Computed values

[r2SCAN with HSE06 band edges] triclinic Ba4TiN4 in #2, S replacing N (S_N), on the 2i (0.08, 0.64, 0.14) site: free-to-bound emission linewidth at 300 K (hole capture in charge state 0) = 0.35 eV
[r²SCAN] monoclinic MgZn2O3 (010) surface in #9, Zn2O2 termination above MgZnO2 and, on the other side, MgZnO2 termination above MgZnO2: avg. surface energy γ_s = 1.25 J/m^2, energy of occupied surface states above the valence band maximum = 0.21 eV, average tensile surface stress (τ_11 + τ_22)/2 = -0.9 N/m